{"formula": "alpha-AuTi", "case": "+3% biaxial strain in the (110) plane", "xc": "r²SCAN", "cell parameter a [Å]": 3.345, "lattice parameter c [Å]": 6.273, "mass density [g cm⁻³]": 11.60, "average nearest-neighbor distance ⟨d_NN⟩ [Å]": 2.699, "shortest Ti–X distance (X in the first shell) [Å]": 2.699, "longest center-to-vertex distance in the Ti coordination polyhedron [Å]": 3.345, "measured": "unstrained AuTi (TiCu type (B11), P4/nmm): a = 3.33 Å (room-temperature phase)"}
{"formula": "trigonal Bi2CN2O2", "sg": "P-3m1, trigonal", "xc": "evGW0@r2SCAN", "calculated direct gap E_g,dir [eV]": 3.230, "median optical transition energy E_med [eV]": 6.427}